Ga3AlN4 [Pm, No. 6] by r2SCAN+rVV10 -> energy separation to the next conduction band at the CBM 2.41 eV, smallest separation ΔE_min to the next band for near-edge hole states 0.01 eV, minimum eigenvalue of the hole effective-mass tensor 1.07 m_0, maximum eigenvalue of the hole effective-mass tensor 2.20 m_0, depth of the highest opposite-spin valence state below the valence band maximum 0.00 eV, vertical energy spacing from the valence band edge to the next band below 0.03 eV
Fe3Pd8 [C2/m, No. 12] by DFT (r2SCAN) -> average volume per atom 14.3 Å^3/atom
Ta2VC3 [P-3m1, No. 164] by DFT (r2SCAN) -> B_0 298 GPa
Ti2Sn3 [Cmce], (101) surface by DFT (r2SCAN) -> surface energy γ 1.06 J m-2
SrIrGa3 [Cmcm], (100) surface by DFT (r2SCAN) -> surface energy γ 0.87 J m-2
Hg2GeSiP4 [I-4, No. 82] by hybrid DFT (HSE06) -> hole Fermi surface complexity factor (HSE06) 1.1, smallest eigenvalue of the HSE06 hole effective mass tensor 0.23 m_0, HSE06 hole effective mass along the heaviest direction 0.48 m_0, HSE06 minimum direct VB1–VB2 splitting near the VBM 0.18 eV, assured HSE06 complexity factor for holes 1.1, assured HSE06 hole DOS effective mass 0.38 m_0
Ca4Zr4Ge7SiO28 [P1, No. 1] by DFT (r2SCAN) -> calculated VBM–CBM gap 4.93 eV
La5O2NS4 [C2/m, No. 12] by DFT (r2SCAN) -> magnetic moment per atom 0.00 μB per atom
Ga6S7 [P21/m], (10-2) surface by r2SCAN+rVV10 (remark: perhaps lowered by a distortion) -> surface energy γ 0.38 J m-2
YB2C2(001) slab [P4/mbm, No. 127] by DFT (PBEsol) -> surface energy γ 1.84 J m-2
Ti2NbO6 [P-31m, No. 162] by DFT (r2SCAN) -> ΔE_f -3.10 eV per atom
Sr3W2O9 [C2/c], interstitial Mn by r2SCAN, against HSE06's band edges -> ionization energy of the deepest defect level, measured from the nearer band edge 1.93 eV
Na2AgF4 [P21/c, No. 14] by hybrid DFT (HSE06) -> calculated E_g (direct) 3.67 eV, calculated SOC-corrected band gap 2.95 eV
Sr2Pd12Si7 [P-6, No. 174], V_Pd× defect by DFT (r2SCAN) -> change in total cell magnetization due to one vacancy 0.00 μB
SrMg5Pt2 [Immm, No. 71] by r2SCAN+rVV10 -> average volume per atom 22.4 Å^3/atom
InSbO4 [P2/c, No. 13] by DFT (r2SCAN) -> ΔE_f -1.71 eV per atom